{"formula": "Ag₃La₂GaO₆", "sg": "C2/m", "xc": "DFT (PBEsol)", "remark": "doubtful: the cell and its end members may not have kept one structure", "ΔE_mix vs. R3̄m AgGaO₂ and R3̄m AgLaO₂ [meV per atom]": 94.69}